Simulation summary

crystal & space group & case & expt. & theory & remark & result \\
\hline
rock-salt ytterbium telluride & - & - & - & r2SCAN+rVV10 & - & ΔE_f -1.84 eV/atom \\
LiCaTiWO6 & R3 & - & - & r2SCAN+rVV10 & - & computed band-gap energy 0.00 eV \\
Nd2SnS4 & I-42d & (112) surface & - & r2SCAN meta-GGA & - & surface energy 0.52 J/m2 \\
Sr6Sn2NH & Fm-3m & - & - & r2SCAN meta-GGA & - & ΔE_f -0.82 eV/atom \\
Ba2WO5 & Pca2_1 & - & - & r2SCAN meta-GGA & without LO-TO splitting & highest-frequency Γ mode without LO–TO splitting 926 cm⁻¹ \\
Ga2OF4 & Cc & - & - & DFT (PBEsol) & - & elastic shear modulus 53 GPa; modulus of elasticity 135 GPa \\
Ba3ZrSnO6 & R-3c & - & - & r2SCAN meta-GGA & - & magnetic moment 0.00 μB per atom \\
CdGe8S & R3m & (11-20) surface & - & r2SCAN meta-GGA & - & surface energy 1.00 J/m2 \\
K4ZnO3 & Cc & - & - & DD-r2SCANH with spin-orbit coupling & - & computed band-gap energy 4.59 eV \\
Y3InN4 & I4/mmm & - & - & r2SCAN meta-GGA & - & elastic shear modulus 113 GPa; modulus of elasticity 277 GPa \\
LiTiO2 & Fddd & - & LiTiO2 (Fm-3m): density = 3.8 g/cm³ (powder, cubic, disordered Li and Ti) & r2SCAN+U & - & mass per unit volume 3.95 g/cc; ΔE vs. competing phases 7 meV/atom \\
Sn(NH3)ICl & P-1 & - & - & rev-vdW-DF2 & - & atomic volume 19.1 Å^3/atom \\